Calculated properties

Crystal & Space group & Method & Atomic volume [Å³/atom] \\
\hline
orthorhombic YMgRh & Pnma & DFT-r2SCAN & 21 \\
monoclinic MnNbTe$_4$ & P2/m & r2SCAN+rVV10 & 28 \\
Li2MgGeO4 & Pmn21 & DFT-r2SCAN & 11 \\
monoclinic BaGeSe$_3$ & P2$_1$/c & r2SCAN+rVV10 & 30 \\
hexagonal SrRh$_3$Ga$_2$ & P6/mmm & DFT-r2SCAN & 18 \\
tetragonal Ti$_5$NiSb$_2$ & I4/mcm & DFT-r2SCAN & 17 \\
monoclinic Sr$_5$SnTe$_6$ & C2/m & r2SCAN+rVV10 & 36 \\
tetragonal Y$_5$Co$_2$Cu & I4/mcm & DFT-r2SCAN & 24 \\
hexagonal Hf$_2$V$_3$Fe & P6$_3$/mmc & DFT-r2SCAN & 16 \\
Li2Al2CrSbO8 & Cm & r2SCAN+U & 10 \\
tetragonal FeRuAl$_2$ & P4/mmm & DFT-r2SCAN & 13 \\
monoclinic C$_{14}$H$_8$AuFeN$_7$ & C2/m & r2SCAN+rVV10 & 11 \\
CdIn2I2Br2 & C2/m & r2SCAN+rVV10 & 35 \\
tetragonal Ti$_6$Al$_2$N & I4/mmm & DFT-r2SCAN & 15 \\
tetragonal Cs$_4$GaCl$_5$ & I4 & r2SCAN+rVV10 & 38 \\
TlIn2TiI6 & P1, triclinic & r2SCAN+U+rVV10 & 41 \\
rhombohedral ThPu$_2$I$_6$ & R3m & r2SCAN+rVV10 & 38 \\
hexagonal Pt$_2$Zn$_3$In$_2$ & P6$_3$/mmc & DFT-r2SCAN & 18 \\
Ca8LaPt6 & R-3 & DFT-r2SCAN & 26 \\
trigonal Rb$_3$Ag$_2$NiBr$_9$ & P$\bar{3}$m1 & r2SCAN+U+rVV10 & 29 \\
rhombohedral Ba$_2$Ag$_2$Zn$_{15}$ & R$\bar{3}$m & DFT-r2SCAN & 18 \\
cubic CoTeSe & P2$_1$3 & DFT-r2SCAN & 19 \\
orthorhombic ScCo$_2$BC & Cmcm & DFT-r2SCAN & 10 \\
cubic Ca$_3$YAu$_4$ & Im$\bar{3}$m & DFT-r2SCAN & 23 \\
orthorhombic Ta$_2$VPt$_3$ & Pmma & DFT-r2SCAN & 16 \\
Mg3NiRh2 & Cmmm & DFT-r2SCAN & 14 \\
ScNbMo4 & F-43m & DFT-r2SCAN & 18 \\
monoclinic Hf$_3$TiN & C2/m & DFT-r2SCAN & 18 \\
rhombohedral Ag$_2$CoSn$_3$Se$_8$ & R$\bar{3}$m & DFT-r2SCAN & 24 \\
orthorhombic K$_2$CuMnCl$_5$ & Cmc2$_1$ & r2SCAN+U+rVV10 & 24 \\
trigonal NaCuNpCl$_6$ & P$\bar{3}$1c & r2SCAN+U+rVV10 & 25 \\
monoclinic Pt$_3$SnBi$_5$ & P2/m & r2SCAN+rVV10 & 26 \\